{"formula": "low-cristobalite SiO₂(101) covered with OCH₃ at an areal density of 4.9 nm⁻²", "case": "surface O atom (bonded to Si, and to Al of the adsorbate; 1.3 Å below the adsorbate-free surface's top heavy atom) beside reacted AlMe3 (split into C2H6Al (on O) and C2H6 (with CH3 from the slab, with no bond to the surface)), θ = 0.61 nm⁻²", "xc": "r²SCAN on r²SCAN+rVV10 geometries", "remark": "other products may be lower", "net Bader charge of the oxygen atom in the ground state [e]": -1.63, "atoms-in-molecules (AIM) charge on O with the core vacancy present and its charge counted [e]": -0.90}
{"formula": "amorphous Al₂O₃ surface with F at an areal density of 7.2 atoms/nm²", "case": "O atom (bonded to C, and to Al of the surface) of intact adsorbed W(CO)6, θ = 0.90 nm⁻²", "xc": "r²SCAN on r²SCAN+rVV10 geometries", "remark": "one small patch, and a learned potential made the glass; the surface is metastable, as it has a lower form", "net Bader charge of the oxygen atom in the ground state [e]": -1.26, "atoms-in-molecules (AIM) charge on O with the core vacancy present and its charge counted [e]": -0.77, "Bader electrons gained by the adsorbate upon core-hole creation (overestimates the charge transfer)": 0.06}